Calculations on interstitial Ru in HfO2 (Pca21) (in the growth that favours it most) with r²SCAN with HSE06 band edges (remark: further charges may be stable) yield an E_f(q = +2, EF = E_VBM) of -0.78 eV.
With r²SCAN with HSE06 band edges, we obtain for chlorine on the sulfur site (Cl_S) in Y4N2S3 (Pnnm, #58) (site 4g at 0.3 0.8 0, in the growth that favours it most) (remark: further charges may be stable) an E_f(q = 0, EF = E_VBM) of 0.45 eV.
Calculations on a vanadium vacancy (Vac_V) in V2O3(SeO4)2 (C2/c, #15) (in equilibrium with the phases into which the crystal would decompose) with r²SCAN with HSE06 band edges yield an E_f(q = +3, EF = E_VBM) of -0.47 eV and an E_f(q = +2, EF = E_VBM) of 0.69 eV.
With r²SCAN with HSE06 band edges, we obtain for promethium on the barium site (Pm_Ba) in barium tungsten oxide Ba3W2O9 (R-3c, #167) (in the growth that favours it most) an E_f(q = +1, EF = E_VBM) of -1.92 eV, an E_f(q = 0, EF = E_VBM) of 1.94 eV and an E_f(q = -1, EF = E_VBM) of 6.30 eV.
With r²SCAN with HSE06 band edges, we obtain for chlorine on the oxygen site (Cl_O) in ordered Ba0.75Sr0.25O (Cmmm, #65) (site 4h at 0.26 0 0.5, in the growth that favours it most) (remark: further charges may be stable) an E_f(q = +1, EF = E_VBM) of -2.23 eV and an E_f(q = 0, EF = E_VBM) of 1.16 eV.
Calculations on interstitial O in beta-HfMo2O8 (C2/c) (in the growth that favours it most) with r²SCAN with HSE06 band edges yield an E_f(q = +2, EF = E_VBM) of -1.46 eV and an E_f(q = +1, EF = E_VBM) of 0.57 eV.
With r²SCAN+rVV10 with HSE06 band edges, we obtain for silicon on the antimony site (Si_Sb) in SbOF3 (P-1, #2) (site 2i at 0.03 0.03 0.21, in equilibrium with the phases into which the crystal would decompose) (remark: further charges may be stable) an E_f(q = 0, EF = E_VBM) of 1.74 eV and an E_f(q = -1, EF = E_VBM) of 4.37 eV.
With r²SCAN with HSE06 band edges, we obtain for manganese on the vanadium site (Mn_V) in vanadium oxide V2O5 (Cc, #9) (site 4a at 0 0.13 0, in the growth that favours it most) an E_f(q = +2, EF = E_VBM) of -1.39 eV, an E_f(q = +1, EF = E_VBM) of 0.20 eV, an E_f(q = 0, EF = E_VBM) of 1.95 eV, an E_f(q = -1, EF = E_VBM) of 4.36 eV and an E_f(q = -2, EF = E_VBM) of 6.86 eV.